Computed values

At the DFT-HSE06 level, substitutional Sc on the Zr site (ScZr) in monoclinic ZrO2 (charge +1, spin 1, about C1 symmetry, nucleus: Zr with 7 O at 2.06 to 2.25 Å, 2.19 Å from the atom with the most spin) (remark: a lower, rearranged state exists; the isotropic part lacks core polarization) shows an axial ⁹¹Zr hyperfine coupling b (A∥ = a + 2b) of 0.31 MHz.